NaZnF3 [Pnma]; r2SCAN meta-GGA; total magnetic moment per atom 0.0 μB per atom
Mn4Os [I4/m]; r2SCAN meta-GGA; formation energy from the elements -0.1 eV per atom
ThAuSi [No. 187]; linear response in PBEsol; λ 1.26
Na5BO4 [No. 59]; DFT (PBE); total magnetic moment per atom 0.0 μB per atom
RaCrSi2O6 [P4/mmm]; r2SCAN+U; formation energy from the elements -3.0 eV per atom
La2MnGeO6 [No. 225]; r2SCAN+U; total magnetic moment per atom 0.0 μB per atom
Ca4Gd3I17 [P1]; r2SCAN meta-GGA; mass per unit volume 4.07 g/cm^3; energy relative to the most stable decomposition products 56 meV/atom; cohesive energy 3.43 eV per atom
ScFe2Si2 [No. 57]; r2SCAN meta-GGA; largest local moment 2.20 Bohr magnetons; net magnetization 0.00 T; energy advantage of parallel spin alignment over the best alternative arrangement -94 meV per magnetic atom